{"compound": "BaVN3", "space_group": "Cmcm, orthorhombic", "method": "r²SCAN", "imaginary dielectric function ε_2 (interband only) at 3 eV": 6.0, "imaginary dielectric function ε_2 (interband only) at 5 eV": 4.5}
{"compound": "CuAg5Ga4", "space_group": "C2/m, monoclinic", "method": "r²SCAN", "imaginary dielectric function ε_2 (interband only) at 3 eV": 7.0, "imaginary dielectric function ε_2 (interband only) at 5 eV": 4.3}
{"compound": "Ti3Ru4Zn", "space_group": "R-3m, rhombohedral", "method": "r²SCAN", "imaginary dielectric function ε_2 (interband only) at 0.5 eV": 94, "imaginary dielectric function ε_2 (interband only) at 0.75 eV": 34, "imaginary dielectric function ε_2 (interband only) at 1 eV": 21, "imaginary dielectric function ε_2 (interband only) at 1.25 eV": 18, "imaginary dielectric function ε_2 (interband only) at 1.5 eV": 19, "imaginary dielectric function ε_2 (interband only) at 2 eV": 34}
{"compound": "Sc6Ni5Ga", "space_group": "Cmmm, orthorhombic", "method": "r²SCAN", "imaginary dielectric function ε_2 (interband only) at 3 eV": 12, "imaginary dielectric function ε_2 (interband only) at 5 eV": 9.7}
{"compound": "Hf2SnC", "space_group": "R-3m", "method": "r²SCAN", "imaginary dielectric function ε_2 (interband only) at 0.5 eV": 38, "imaginary dielectric function ε_2 (interband only) at 0.75 eV": 32, "imaginary dielectric function ε_2 (interband only) at 1 eV": 26, "imaginary dielectric function ε_2 (interband only) at 1.25 eV": 16, "imaginary dielectric function ε_2 (interband only) at 1.5 eV": 15, "imaginary dielectric function ε_2 (interband only) at 2 eV": 14}
{"compound": "Ba2Pt4AgSb3", "space_group": "P-4m2, tetragonal", "method": "r²SCAN", "imaginary dielectric function ε_2 (interband only) at 0.5 eV": 32, "imaginary dielectric function ε_2 (interband only) at 0.75 eV": 23, "imaginary dielectric function ε_2 (interband only) at 1 eV": 17, "imaginary dielectric function ε_2 (interband only) at 1.25 eV": 14, "imaginary dielectric function ε_2 (interband only) at 1.5 eV": 14, "imaginary dielectric function ε_2 (interband only) at 2 eV": 15}
{"compound": "NaAg4Br6", "space_group": "Amm2, orthorhombic", "method": "r2SCAN+rVV10", "imaginary dielectric function ε_2 (interband only) at 0.5 eV": 8.4, "imaginary dielectric function ε_2 (interband only) at 0.75 eV": 8.8, "imaginary dielectric function ε_2 (interband only) at 1 eV": 5.2, "imaginary dielectric function ε_2 (interband only) at 1.25 eV": 1.4, "imaginary dielectric function ε_2 (interband only) at 1.5 eV": 0.36, "imaginary dielectric function ε_2 (interband only) at 2 eV": 0.14}
{"compound": "TiWP", "space_group": "P-62m, hexagonal", "method": "r²SCAN", "imaginary dielectric function ε_2 (interband only) at 3 eV": 21, "imaginary dielectric function ε_2 (interband only) at 5 eV": 9.0}